First-principles data

formula, system, method, remark, result
solid Ti(C11H20N3)(iPr-guan)(NMe2)2 (C11H20N3 has SMILES CC(C)(C)n1ccn(C(C)(C)C)c1=[N-]), "molecular crystal, space group P212121, 4 formula units per primitive cell", r²SCAN-D4//rev-vdW-DF2, the same calculation in rev-vdW-DF2 missed its lab check on differences between like compounds, "sublimation energy at 0 K without ZPE 127.9 kJ mol⁻¹; enthalpy of sublimation at 298 K, estimated as the static sublimation energy minus 2RT 122.9 kJ mol⁻¹; van der Waals (D4) contribution to the static-lattice sublimation energy 94.3 kJ mol⁻¹"
sublimation Ti2(C4H11N)4(NtBu)2Cl4(s) → Ti2(C4H11N)4(NtBu)2Cl4(g) (C4H11N has SMILES CC(C)(C)N), "molecular crystal, space group P21/c, 2 formula units per primitive cell", r²SCAN-D4//rev-vdW-DF2, the same calculation in rev-vdW-DF2 missed its lab check on differences between like compounds, "sublimation energy at 0 K without ZPE 186.5 kJ mol⁻¹; enthalpy of sublimation at 298 K, estimated as the static sublimation energy minus 2RT 181.5 kJ mol⁻¹; van der Waals (D4) contribution to the static-lattice sublimation energy 116.6 kJ mol⁻¹"
Os₃(CO)₁₂(s) → Os₃(CO)₁₂(g), "molecular crystal, space group P21/c, 4 formula units per primitive cell", rev-vdW-DF2, this method missed its lab check on differences between like compounds; this functional's sublimation energies depend on the pseudopotentials, sublimation energy at 0 K without ZPE 118.2 kJ mol⁻¹; enthalpy of sublimation at 298 K 112.5 kJ mol⁻¹; crystal dissociation energy into unrelaxed monomers 126.8 kJ mol⁻¹; energy change upon gas-phase geometry optimization of a molecule extracted from the crystal -8.6 kJ mol⁻¹
the sublimation Cu4(C3H5O2)4(s) → Cu4(C3H5O2)4(g) (C3H5O2 has SMILES CCC(=O)[O-]), "molecular crystal, space group P-1, 2 formula units per primitive cell, an ordered model of a disordered crystal", PBE0-D4//rev-vdW-DF2, "the same calculation in rev-vdW-DF2 missed its lab check on differences between like compounds; the crystal's bond lengths may be wrong, to judge by measurements", "sublimation energy at 0 K without ZPE 185.2 kJ mol⁻¹; enthalpy of sublimation at 298 K, estimated as the static sublimation energy minus 2RT 180.3 kJ mol⁻¹; van der Waals (D4) contribution to the static-lattice sublimation energy 194.7 kJ mol⁻¹"
sublimation Al(C7H18N2)H3(s) → Al(C7H18N2)H3(g) (C7H18N2 has SMILES CN(C)CCCN(C)C), "chain structure, space group Pbca, 8 formula units per primitive cell", r²SCAN-D4//rev-vdW-DF2, the same calculation in rev-vdW-DF2 missed its lab check on differences between like compounds, "sublimation energy at 0 K without ZPE 119.5 kJ mol⁻¹; enthalpy of sublimation at 298 K, estimated as the static sublimation energy minus 2RT 114.5 kJ mol⁻¹; van der Waals (D4) contribution to the static-lattice sublimation energy 45.5 kJ mol⁻¹"
solid C12H28GeN2S3 (SMILES CN(C)CC(C)(C)[S][Ge]1([S-])[S]C(C)(C)C[N+]1(C)C), "molecular crystal, space group P21/c, 4 formula units per primitive cell", PBE0-D4//rev-vdW-DF2, the same calculation in rev-vdW-DF2 missed its lab check on differences between like compounds, "sublimation energy at 0 K without ZPE 119.8 kJ mol⁻¹; enthalpy of sublimation at 298 K, estimated as the static sublimation energy minus 2RT 114.8 kJ mol⁻¹; van der Waals (D4) contribution to the static-lattice sublimation energy 118.7 kJ mol⁻¹"
the sublimation 1/2 Al2(C7H16NO2)2(Me)4(s) → AlC9H22NO2(g) (C7H16NO2 has SMILES COCCNCC(C)(C)[O-]), "molecular crystal, space group P-1, 2 formula units per primitive cell", PBE0-D4//rev-vdW-DF2, the same calculation in rev-vdW-DF2 missed its lab check on differences between like compounds, "sublimation energy at 0 K without ZPE 125.7 kJ mol⁻¹; enthalpy of sublimation at 298 K, estimated as the static sublimation energy minus 2RT 120.8 kJ mol⁻¹"
solid Fe(C8H7F3NOS)2(OtBu) (C8H7F3NOS has SMILES Cc1nc(C=C([O-])C(F)(F)F)sc1C), "molecular crystal, space group P-1, 2 formula units per primitive cell", PBE0-D4//rev-vdW-DF2, the same calculation in rev-vdW-DF2 missed its lab check on differences between like compounds, "sublimation energy at 0 K without ZPE 160.5 kJ mol⁻¹; enthalpy of sublimation at 298 K, estimated as the static sublimation energy minus 2RT 155.5 kJ mol⁻¹; van der Waals (D4) contribution to the static-lattice sublimation energy 177.9 kJ mol⁻¹"
solid Cu4(hmds)2(C7H16N3)2 (C7H16N3 has SMILES CCN(CC)C(=[N-])N(C)C), "molecular crystal, space group Pc, 2 formula units per primitive cell", PBE0-D4//rev-vdW-DF2, the same calculation in rev-vdW-DF2 missed its lab check on differences between like compounds, "sublimation energy at 0 K without ZPE 164.8 kJ mol⁻¹; enthalpy of sublimation at 298 K, estimated as the static sublimation energy minus 2RT 159.8 kJ mol⁻¹; van der Waals (D4) contribution to the static-lattice sublimation energy 202.1 kJ mol⁻¹"
solid C10H36N10Si2 (SMILES CN(C)N[SiH](NN(C)C)N(N(C)C)[SiH](NN(C)C)NN(C)C), "molecular crystal, space group P-1, 4 formula units per primitive cell", rev-vdW-DF2, this method missed its lab check on differences between like compounds; this functional's sublimation energies depend on the pseudopotentials, "sublimation energy at 0 K without ZPE 131.1 kJ mol⁻¹; enthalpy of sublimation at 298 K, estimated as the static sublimation energy minus 2RT 126.1 kJ mol⁻¹; crystal dissociation energy into unrelaxed monomers 138.6 kJ mol⁻¹; energy change upon gas-phase geometry optimization of a molecule extracted from the crystal -7.5 kJ mol⁻¹"
the sublimation 1/2 Al2(tBu)4(CH5N2)2(s) → AlC9H23N2(g) (CH5N2 has SMILES C[N-]N), "molecular crystal, space group P21/c, 2 formula units per primitive cell, an ordered model of a disordered crystal", r²SCAN+rVV10//rev-vdW-DF2, the same calculation in rev-vdW-DF2 missed its lab check on differences between like compounds, "sublimation energy at 0 K without ZPE 173.2 kJ mol⁻¹; enthalpy of sublimation at 298 K, estimated as the static sublimation energy minus 2RT 168.3 kJ mol⁻¹"
solid Cu(C7H10F6NO2)2 (C7H10F6NO2 has SMILES COCCNCC([O-])(C(F)(F)F)C(F)(F)F), "molecular crystal, space group P-1, 3 formula units per primitive cell", rev-vdW-DF2, this method missed its lab check on differences between like compounds; this functional's sublimation energies depend on the pseudopotentials, sublimation energy at 0 K without ZPE 160.6 kJ mol⁻¹; enthalpy of sublimation at 298 K 155.1 kJ mol⁻¹; crystal dissociation energy into unrelaxed monomers 182.0 kJ mol⁻¹; energy change upon gas-phase geometry optimization of a molecule extracted from the crystal -21.5 kJ mol⁻¹